| Compound | Symmetry | Case | Theory | Density of states within about 0.4 eV of the Fermi energy [states/eV per atom] |
|---|---|---|---|---|
| Pt6SnPb | #225 | 1/1 superlattice | rMS-RPBEl | 0.349 |